The (11-20) surface of Ru5Rh (space group P-6m2) (4.0 Å film) was studied in PET-MAD-S 1.6 (machine-learned potential), where its surface energy per unit area equals 3.20 J/m^2.
Cu2UP2 (11-20) (space group P-3m1, no. 164) (3.8 Å thin film) was studied in DFT-LDA (remark: doubtful: it includes the strain energy of another functional's geometry), where its surface energy per unit area equals 1.47 J/m^2.
Within r2SCAN+SOC, AgPd2Sb (110) (space group Fm-3m, no. 225) (11.4 Å thin film) is found to have a surface energy per unit area of 0.84 J/m^2.
Within HSE06 hybrid DFT, the (001) surface of Au8AgIn2 (space group Immm) (11.8 Å film) (remark: doubtful: it includes the strain energy of another functional's geometry) is found to have a surface energy per unit area of 0.84 J/m^2.
Within r2SCAN meta-GGA, In4AuNi (101) (space group P4/mmm, no. 123) (14.6 Å thin film) is found to have a surface energy per unit area of 0.82 J/m^2.
W8Nb (100) (space group I4/mmm, no. 139) (19.0 Å thin film) was studied in BEEF-vdW (remark: doubtful: it includes the strain energy of another functional's geometry), where its surface energy per unit area equals 4.18 J/m^2.
Within HSE06 hybrid DFT, ZnAuPdSc (110) (space group F-43m, no. 216) (9.0 Å thin film) (remark: doubtful: it includes the strain energy of another functional's geometry) is found to have a surface energy per unit area of 1.13 J/m^2.
Within HSE06 hybrid DFT, Fe3Si4 (001) (space group C2/m, no. 12) (13.3 Å thin film) (remark: doubtful: it includes the strain energy of another functional's geometry) is found to have a surface energy per unit area of 1.56 J/m^2.
Within r2SCAN meta-GGA, the (0001) surface of BaAu3Bi3 (space group P63/m) (9.6 Å film) (remark: doubtful: it includes the strain energy of another functional's geometry) is found to have a surface energy per unit area of 0.47 J/m^2.
Within r2SCAN+SOC, WRb2Br6 (111) (space group Fm-3m, no. 225) (11.9 Å thin film) (remark: doubtful: it includes the strain energy of another functional's geometry) is found to have a surface energy per unit area of 0.09 J/m^2.
Within r2SCAN meta-GGA, the (010) surface of Ge3SiC4 (space group Cm) (6.5 Å film) (remark: doubtful: it includes the strain energy of another functional's geometry) is found to have a surface energy per unit area of 0.92 J/m^2.
Within HSE06 hybrid DFT, Sc2Te3 (010) (space group C2/m, no. 12) (6.1 Å thin film) is found to have a surface energy per unit area of 0.38 J/m^2.
Al5Ni3Ru2 (100) (space group Cmmm, no. 65) (8.1 Å thin film) was studied in PET-OMat-S (machine-learned potential), where its surface energy per unit area equals 1.90 J/m^2.
Al6IrSi2 (10-10) (space group P-62m, no. 189) (5.8 Å thin film) was studied in PET-OMat-S (machine-learned potential), where its surface energy per unit area equals 0.81 J/m^2.
double perovskite WCaBa2O6 (110) (space group Fm-3m, no. 225) (5.9 Å thin film) was studied in DFT (PBEsol), where its surface energy per unit area equals 0.91 J/m^2.
Within r2SCAN meta-GGA, NiCoFeMn (100) (space group I-4m2, no. 119) (3.5 Å thin film) (remark: doubtful: it includes the strain energy of another functional's geometry) is found to have a surface energy per unit area of 1.69 J/m^2.
GaInAg2Se2Te2 (100) (space group C2, no. 5) (15.6 Å thin film) was studied in PET-MAD-S 1.6 (machine-learned potential), where its surface energy per unit area equals 0.54 J/m^2.
Within r2SCAN+rVV10, the (100) surface of Mn2Pd6Ag (space group C2/m) (8.2 Å film) (remark: not the ground state; doubtful: it includes the strain energy of another functional's geometry) is found to have a surface energy per unit area of 2.02 J/m^2.
Within HSE06 hybrid DFT, Mo4TaTi (100) (space group Cmmm, no. 65) (4.4 Å thin film) (remark: doubtful: it includes the strain energy of another functional's geometry) is found to have a surface energy per unit area of 3.05 J/m^2.
AuPt2Fe (11-20) (space group R-3m, no. 166) (6.9 Å thin film) was studied in EAM (force field), where its surface energy per unit area equals 2.06 J/m^2.
The (100) surface of Au3Cu7 (space group C2/m) (6.6 Å film) was studied in HSE06 hybrid DFT (remark: doubtful: it includes the strain energy of another functional's geometry), where its surface energy per unit area equals 1.28 J/m^2.
BiCsN (110) (space group C2/m, no. 12) (9.2 Å thin film) was studied in PET-OMat-S (machine-learned potential), where its surface energy per unit area equals 0.17 J/m^2.
Within mBEEF, PtCoW (110) (space group Imm2, no. 44) (10.9 Å thin film) (remark: doubtful: it includes the strain energy of another functional's geometry) is found to have a surface energy per unit area of 2.42 J/m^2.
Within rev-vdW-DF2, RhRuCaC2 (100) (space group I-4m2, no. 119) (3.7 Å thin film) (remark: doubtful: it includes the strain energy of another functional's geometry) is found to have a surface energy per unit area of 1.51 J/m^2.
ordered Sb2Se1.5Te1.5 (001) (space group Immm, no. 71) (10.8 Å thin film) was studied in DFT-LDA (remark: doubtful: it includes the strain energy of another functional's geometry), where its surface energy per unit area equals 0.26 J/m^2.
The (11-20) surface of KIrF6 (space group R-3m) (11.4 Å film) was studied in DFT (PBEsol), where its surface energy per unit area equals 0.06 J/m^2.
SrCO3 (010) (space group P2_1/m, no. 11) (7.6 Å thin film) was studied in SevenNet-l3i5 (machine-learned potential), where its surface energy per unit area equals 0.68 J/m^2.
Within HSE12, SnRhIrLaP (100) (space group P4/nmm, no. 129) (6.2 Å thin film) (remark: doubtful: it includes the strain energy of another functional's geometry) is found to have a surface energy per unit area of 1.20 J/m^2.
The (100) surface of Pb4S3Se (space group Pmmn) (4.2 Å film) was studied in WC (remark: doubtful: it includes the strain energy of another functional's geometry), where its surface energy per unit area equals 0.33 J/m^2.
Within HISS, the (100) surface of AgCd2GaSe4 (space group I-42m) (15.0 Å film) (remark: doubtful: it includes the strain energy of another functional's geometry) is found to have a surface energy per unit area of 0.57 J/m^2.
IrCs2ClBr5 (100) (space group I4mm, no. 107) (14.7 Å thin film) was studied in DFT-LDA (remark: doubtful: it includes the strain energy of another functional's geometry), where its surface energy per unit area equals 0.19 J/m^2.
Within PET-OMAD-S (machine-learned potential), Y4CTe2 (001) (space group C2/m, no. 12) (7.3 Å thin film) is found to have a surface energy per unit area of 0.52 J/m^2.